Task: estimate the r2SCAN+rVV10 result for a neutral sulfur vacancy defect ($\mathrm{Vac_{S}}$) in tetragonal Ag$_2$MgSiS$_4$ [I$\bar{4}$2m] (S-rich).
Answer: energy of formation 2.59 eV